the gas-phase dissociative electron attachment e⁻ + HfCp(NMe2)2 → HfCp(NMe2)⁻ + NMe2 / B2GP-PLYP-D3(BJ)//ωB97X-D3(BJ) (remark: not checked against measurements; spin-contaminated) / thermodynamic energy threshold E_thr at 0 K 3.75 eV